Simulation summary

Q: What does optB88-vdW//r²SCAN+rVV10 give for the reaction Hf(NMe2)4 → Hf(NMe2)3* + NMe2* (Hf(NMe2)4 = tetrakis(dimethylamido)hafnium) at a full inhibitor layer of diethyl sulfide (bound by Et2S → C2H5S* + C2H5*; 2.5 per nm²) on Ru (0001), bare (surface cell area 1.57 nm²) (remark: not checked against measurements; a product has no bond to the surface, and might desorb; includes a rearrangement of the surface; the inhibitors move aside, over an unknown barrier)?
A: The E(adsorbed products) − E(separated reactants) is -0.20 eV.